Simulation summary

With r2SCAN with a full core hole, we obtain for an O atom (neighbours Zn at 1.94 Å (which has 4 O), Zn at 2.02 Å (4 O), Zn at 2.13 Å (3 O), In at 2.15 Å (5 O); 2.59 Å from the defect) at an O vacancy (charge 0; the missing O was bonded to 1 In and 3 Zn; nearest metals Zn at 1.5 Å, Zn at 1.6 Å, Zn at 1.6 Å, In at 2.4 Å and Zn at 3.6 Å) in In-Ga-Zn oxide (amorphous, 1:1:4 metal atomic ratio) (remark: such values missed their lab check; a learned potential made the glass) a shift of the onset of the O K-edge absorption (relative to the same atom without the defect) of -0.35 eV and a shift of the centroid of the O K-edge absorption (relative to the same atom without the defect) of -0.04 eV.